Computed values

| Crystal | Symmetry | Case | Method | Remark | γ_surf [J m⁻²] |
|---|---|---|---|---|---|
| KRhSe2 | P-3m1 | (10-10) surface, 9.9 Å film | DFT (LDA) | doubtful: it includes the strain energy of another functional's geometry | 0.64 |
| FrVTe2 | C2/c | (001) surface plane, 11.3 Å slab | hybrid DFT (HSE06) | doubtful: it includes the strain energy of another functional's geometry | 0.32 |